[PBEsol] Zr₃CN₂ [I4/mmm, tetragonal], (001) face, 6.9 Å film: average nearest-neighbor distance = 2.243 Å, geometric slab thickness excluding atomic radii = 4.689 Å, closest atom–atom distance = 2.191 Å
[PBE] Pb₂ZrTiO₆ [Amm2, orthorhombic], (010) face, 4.0 Å film: average nearest-neighbor distance = 1.983 Å, geometric slab thickness excluding atomic radii = 3.629 Å, closest atom–atom distance = 1.767 Å
[PBEsol] CSi₇ [P3m1, trigonal], (112̄0) face, 9.1 Å film: average nearest-neighbor distance = 2.156 Å, geometric slab thickness excluding atomic radii = 8.109 Å, closest atom–atom distance = 1.795 Å
[PBE] RuPdSi₄ [R3̄m, rhombohedral], (112̄0) face, 8.1 Å film: average nearest-neighbor distance = 2.428 Å, geometric slab thickness excluding atomic radii = 6.327 Å, closest atom–atom distance = 2.358 Å
[PBEsol] CdCrTe₂ [R3m, rhombohedral], (010) face, 4.5 Å film: average nearest-neighbor distance = 2.675 Å, geometric slab thickness excluding atomic radii = 2.528 Å, closest atom–atom distance = 2.618 Å
[PBEsol] Cd₃HgTe₄ [Cm, monoclinic], (010) face, 11.5 Å film: average nearest-neighbor distance = 2.778 Å, geometric slab thickness excluding atomic radii = 9.619 Å, closest atom–atom distance = 2.742 Å
[PBEsol] PdSe₂ [Pa3̄, cubic], (010) face, 6.3 Å film: average nearest-neighbor distance = 2.464 Å, geometric slab thickness excluding atomic radii = 4.632 Å, closest atom–atom distance = 2.438 Å
[PBE] MnP-type NiGe, (100) face, 8.1 Å film: average nearest-neighbor distance = 2.377 Å, geometric slab thickness excluding atomic radii = 7.321 Å, closest atom–atom distance = 2.336 Å
[PBEsol] RbInS₂ [I4̄2d, tetragonal], (110) face, 7.8 Å film: average nearest-neighbor distance = 2.601 Å, geometric slab thickness excluding atomic radii = 6.574 Å, closest atom–atom distance = 2.310 Å
[PBE] Ga5AlN6 [P31m], (10-10) surface, 9.6 Å film: average nearest-neighbor distance = 1.901 Å, geometric slab thickness excluding atomic radii = 8.086 Å, closest atom–atom distance = 1.848 Å
[PBEsol] CoNiGeSi [Pmn2₁, orthorhombic], (010) face, 5.3 Å film: average nearest-neighbor distance = 2.316 Å, geometric slab thickness excluding atomic radii = 4.555 Å, closest atom–atom distance = 2.285 Å
[PBEsol] NiSi₂ [Fm3̄m, cubic], (111) face, 6.2 Å film: average nearest-neighbor distance = 2.311 Å, geometric slab thickness excluding atomic radii = 4.414 Å, closest atom–atom distance = 2.309 Å
[PBEsol] Ti₄NbRu₅ [P4/m, tetragonal], (101) face, 8.4 Å film: average nearest-neighbor distance = 2.506 Å, geometric slab thickness excluding atomic radii = 7.482 Å, closest atom–atom distance = 2.431 Å
[PBEsol] CoFe [Cmmm, orthorhombic], (100) face, 6.9 Å film: average nearest-neighbor distance = 2.363 Å, geometric slab thickness excluding atomic radii = 5.504 Å, closest atom–atom distance = 2.339 Å
[PBE+D3(BJ)] InGaSe2 [P-3m1], sheet, 3 layers: average nearest-neighbor distance = 2.571 Å, out-of-plane distance between the outermost atoms = 21.51 Å, avg. interlayer spacing = 8.196 Å
[PBE+D3(BJ)] Bi₂BrI₅ [Cm, monoclinic], free-standing 2D crystal, 2 layers: average nearest-neighbor distance = 3.022 Å, out-of-plane distance between the outermost atoms = 10.60 Å, avg. interlayer spacing = 6.899 Å